Formula & Space group & System & Method & Remark & Result \\
\hline
AgVO3 & C2/m & on the lattice of AgTaO3 & r2SCAN meta-GGA & doubtful: two programs disagree under PBEsol & reflectance at 589 nm 24.55 %; extinction coefficient at 193 nm 1.603 \\
CH$_{6}$BF$_{4}$N$_{3}$ & #160 & at 4 GPa & GLLB-SC & - & mean electron effective mass 2.74 m_e \\
Cd$_{3}$Be$_{2}$Se$_{4}$Te & #160 & - & HSE06 hybrid DFT & - & volume 25 Å³/atom \\
YGeTaO6 & P312 & -2% biaxial strain in the (0001) plane & DFT (PBEsol) & - & median energy of the optical transitions 8.672 eV; energy relative to the unstrained cell 11.07 meV/atom; mean in-plane stress, positive in tension -7.122 GPa \\